Task: estimate the r²SCAN+rVV10 result for Fm$\bar{3}$m NdS(100) on top of Cmcm BaZnOS(110), coincidence cell 2.
Answer: d$_{min}$ (film–substrate) 2.21 Å and interface dipole -0.457 eV

Q: What does r²SCAN+rVV10 give for Fm$\bar{3}$m Ir$_{2}$P(100) on top of P4/nmm WO$_{3}$(001)?
A: The d$_{min}$ (film–substrate) is 1.99 Å and the interface dipole is -1.30 eV.

Q: What does r²SCAN+rVV10 give for P$\bar{3}$m1 NiTe$_{2}$(0001) on top of Fd$\bar{3}$m Ge(111)?
A: The d$_{min}$ (film–substrate) is 2.68 Å.

Q: What does r²SCAN+rVV10 give for P63/mmc Zn(0001) on Fm-3m K2Te(111)?
A: The d$_{min}$ (film–substrate) is 2.96 Å and the interface dipole is 2.13 eV.